First-principles data

r²SCAN predicts that hexagonal Al5Mn2 (space group P63/mmc) has a theoretical density of 3.97 g/cm^3, a decomposition energy ΔEd (compound minus competing phases) of 12 meV/atom, an atomisation energy per atom of 3.72 eV per atom and a D(EF) of 0.28 per eV per atom.

r²SCAN predicts that HfSn2O6 (space group Pbcn) has a theoretical density of 7.86 g/cm^3, a decomposition energy ΔEd (compound minus competing phases) of 24 meV/atom and an atomisation energy per atom of 5.81 eV per atom.

r²SCAN predicts that alpha-zinc diphosphide has a theoretical density of 3.59 g/cm^3, a decomposition energy ΔEd (compound minus competing phases) of -122 meV/atom and an atomisation energy per atom of 3.08 eV per atom. When it is measured, the density is 3.51 g/cm³ (tetragonal).

r²SCAN predicts that rhombohedral CMn3Si (space group R-3m) has a theoretical density of 5.61 g/cm^3, a decomposition energy ΔEd (compound minus competing phases) of 145 meV/atom, an atomisation energy per atom of 4.48 eV per atom and a D(EF) of 0.73 per eV per atom.

PBEsol gives trigonal CO2Ti6 (space group P-31m) a theoretical density of 5.05 g/cm^3, a decomposition energy ΔEd (compound minus competing phases) of 41 meV/atom and a D(EF) of 0.86 per eV per atom.

r²SCAN gives trigonal BaBi2Mg2 (space group P-3m1) a theoretical density of 5.85 g/cm^3, a decomposition energy ΔEd (compound minus competing phases) of -100 meV/atom and an atomisation energy per atom of 2.80 eV per atom. Experiment gives it a density of 5.95 g/cm³ (Al2CaSi2 type, X-ray density).

r2SCAN+rVV10 gives orthorhombic NO3Sr2Ta (space group Immm) a theoretical density of 6.81 g/cm^3, a decomposition energy ΔEd (compound minus competing phases) of 45 meV/atom and an atomisation energy per atom of 6.46 eV per atom.

r2SCAN+rVV10 predicts that tetragonal Cl2Cs2K2O (space group I4/mmm) has a theoretical density of 3.19 g/cm^3, a decomposition energy ΔEd (compound minus competing phases) of 8 meV/atom and an atomisation energy per atom of 3.12 eV per atom.